Calculated properties

We ran r²SCAN+rVV10 on the point defect Cr<sub>Mn</sub> in a sheet of VMn<sub>3</sub>Te<sub>8</sub> (site fraction 1/9) (remark: doubtful: it includes the strain energy of another functional's geometry) and found that its ΔE<sub>sub</sub> is 0.09 eV. We ran rVV10 on Be substituting for Bi (3-fold site) in laitakarite (Bi4Se3) (R-3m) (1 in 16) and found that its ΔE<sub>sub</sub> is 2.04 eV. When the point defect Ag<sub>Pt</sub> in PtNi<sub>3</sub>CuAl<sub>3</sub> (P4mm) (site fraction 1/4) is calculated with r2SCAN, the ΔE<sub>sub</sub> is 1.40 eV. We ran r2SCAN on Mn substituting for Mo in Mo2GaC MAX phase (P63/mmc) (1 in 16) and found that its ΔE<sub>sub</sub> is -0.18 eV. We ran HSE06 on the point defect Cu<sub>Nb</sub> in Nb<sub>3</sub>S<sub>4</sub> (P6<sub>3</sub>/m) (site fraction 1/12) and found that its ΔE<sub>sub</sub> is 2.45 eV. When the point defect Pb<sub>La</sub> in hexagonal La<sub>2</sub>O<sub>3</sub> (site fraction 1/18) is calculated with BLYP, the ΔE<sub>sub</sub> is 6.95 eV. When the point defect Sb<sub>Sn</sub> in GeSi<sub>5</sub>C<sub>5</sub>Sn (Pm) (site fraction 1/4) is calculated with SG4 (remark: doubtful: it includes the strain energy of another functional's geometry), the ΔE<sub>sub</sub> is 1.09 eV. When the point defect Ce<sub>Th</sub> in Rb<sub>2</sub>CaThSe<sub>4</sub> (P2/m) (site fraction 1/4) is calculated with PBEsol, the ΔE<sub>sub</sub> is 0.56 eV. When Ti substituting for Ga in LiZn2GaSe4 (I-42m) (1 in 4) is calculated with PBEsol, the ΔE<sub>sub</sub> is -0.11 eV. We ran r²SCAN+D4 on substitutional Se on the Cl site (Se(Cl)) in cesium silver indium chloride (I4/mmm) (1-in-18 replacement) and found that its ΔE<sub>sub</sub> is 2.99 eV. When vanadium incorporated on the Pt sublattice in PtN<sub>2</sub> (Pa-3) (site fraction 1/8) is calculated with LDA (remark: doubtful: it includes the strain energy of another functional's geometry), the ΔE<sub>sub</sub> is -0.37 eV. We ran PBEsol on the point defect As<sub>N</sub> (next to 6 Ta) in Ta<sub>2</sub>MoN<sub>3</sub> (P-6m2) (site fraction 1/12) and found that its ΔE<sub>sub</sub> is 5.28 eV. We ran PET-OMat-S (machine-learned potential) on the point defect Au<sub>Pd</sub> in LaPd (Pnma) (site fraction 1/16) and found that its ΔE<sub>sub</sub> is -0.03 eV. We ran PBEsol on the point defect Lu<sub>Sc</sub> in ScAgZrSe<sub>4</sub> (Imma) (site fraction 1/4) and found that its ΔE<sub>sub</sub> is -0.16 eV. When Sn substituting for Ti (site 1 of 2) in La2Ti2SiO9 (C2/m) (1 in 4) is calculated with r²SCAN+rVV10 (remark: doubtful: it includes the strain energy of another functional's geometry), the ΔE<sub>sub</sub> is 5.11 eV. When the point defect Hg<sub>Ag</sub> in Ag<sub>2</sub>MnF<sub>5</sub> (C2/c) (site fraction 1/8) is calculated with r2SCAN, the ΔE<sub>sub</sub> is 0.67 eV. We ran r2SCAN on the point defect Be<sub>Ga</sub> in GaSb (site fraction 1/16) (remark: doubtful) and found that its ΔE<sub>sub</sub> is 0.59 eV. We ran HSE06 on Cd substituting for Al in La2Ir4AlSn3 (P-4m2) (1 in 4) and found that its ΔE<sub>sub</sub> is 1.29 eV. We ran r²SCAN+rVV10 on Ir substituting for Cr in C40 CrSi2 (P6222) (1 in 9) and found that its ΔE<sub>sub</sub> is 1.90 eV. We ran r²SCAN+rVV10 on the point defect Ge<sub>In</sub> in Mg<sub>3</sub>In (P6<sub>3</sub>/mmc) (site fraction 1/12) (remark: doubtful) and found that its ΔE<sub>sub</sub> is 0.21 eV. We ran HSE06 on the point defect S<sub>O</sub> in La<sub>4</sub>Cu<sub>2</sub>O (I4/mmm) (site fraction 1/5) and found that its ΔE<sub>sub</sub> is 2.31 eV. We ran r²SCAN-L on the point defect Ni<sub>Fe</sub> in Sr<sub>3</sub>TiFe<sub>2</sub>O<sub>9</sub> (P-3m1) (site fraction 1/6) (remark: doubtful: it includes the strain energy of another functional's geometry) and found that its ΔE<sub>sub</sub> is 1.49 eV. When Ru substituting for Ir in Ba3Ir4Ge4 (I-42m) (1 in 12) is calculated with PBEsol, the ΔE<sub>sub</sub> is 0.50 eV. We ran rVV10 on the point defect W<sub>Mo</sub> (site 3 of 4) in TaMo<sub>4</sub>Se<sub>10</sub> (P1) (site fraction 1/8) and found that its ΔE<sub>sub</sub> is 0.40 eV.